First-principles data

According to DFT (PBEsol), Ge2SnPbC2 in Imm2 (1 + 1 superlattice) (remark: doubtful: the cells may differ in a second way, such as a distortion that only some of them made, so their differences needn't come from the stated change) has an average distance between Pb and its 2 nearest neighbours of 2.398 Å.